First-principles data

We ran DFT-r2SCAN on ordered AlP$_{0.5}$Sb$_{0.5}$ (P3m1, No. 156) (-1% [11$\bar{2}$0] uniaxial strain) and found that its mean strain normal to the load axis is 0.228 %. We ran DFT-PBEsol on CoNiO2 (R-3m) (+0.75% uniaxial strain along [0001]) and found that its mean strain normal to the load axis is -0.343 %. When ScFeGe (P$\bar{6}$2m, No. 189) (-0.8% [0001] uniaxial strain) is calculated with DFT-PBE, the mean strain normal to the load axis is 0.243 %. When Ir$_{11}$Ni (P$\bar{6}$m2, No. 187) (-1.2% [1$\bar{1}$00] uniaxial strain) is calculated with DFT-PBE, the mean strain normal to the load axis is 0.309 %.